Computed values

MgWN2 [R3m] by DD-r2SCANH with spin-orbit coupling -> excess of the least direct gap over the band gap by DD-r2SCANH 0.70 eV
Li12Cu10Te11 [C2] by DD-r2SCANH with spin-orbit coupling -> excess of the least direct gap over the band gap by DD-r2SCANH 0.23 eV
NbO(AsO4) [P4/n] by DD-r2SCANH with spin-orbit coupling -> excess of the least direct gap over the band gap by DD-r2SCANH 0.22 eV
orthorhombic SiS2 [No. 72] by DD-r2SCANH -> excess of the least direct gap over the band gap by DD-r2SCANH 0.39 eV
zinc beryllium tungsten nitride (Zn2BeWN4) [No. 82] by DD-r2SCANH with spin-orbit coupling -> excess of the least direct gap over the band gap by DD-r2SCANH 0.33 eV
NaMo3Se3 [P63/m] by DD-r2SCANH with spin-orbit coupling -> excess of the least direct gap over the band gap by DD-r2SCANH 0.06 eV
InO [I4/mmm] by DD-r2SCANH with spin-orbit coupling -> excess of the least direct gap over the band gap by DD-r2SCANH 0.00 eV
lithium zirconium nitride (LiZr2N3) [No. 12] by DD-r2SCANH with spin-orbit coupling -> excess of the least direct gap over the band gap by DD-r2SCANH 0.25 eV